clean (100) surface of germanium with p(2×2) ordering of buckled dimers, surface Ge atom (bonded to 3 Ge, and to N of the adsorbate; 0.6 Å below the adsorbate-free surface's top heavy atom) beside intact adsorbed benzotriazole, surface coverage 0.78 nm⁻² by r2SCAN+rVV10 -> minimum Ge–Ge bond length 2.46 Å, largest bonded Ge–Ge distance 2.57 Å, d(Ge–N_ads) 2.05 Å